At the r2SCAN level, MoW<sub>3</sub>N<sub>2</sub> (Pmm2, orthorhombic) shows a mean interatomic distance between tungsten and its 2 nearest neighbouring atoms of 2.131 Å.